According to GAM, AlRbSi [P-6m2, hexagonal] has a lowest zone-centre optic mode frequency (negative when imaginary) of 80.84 cm-1.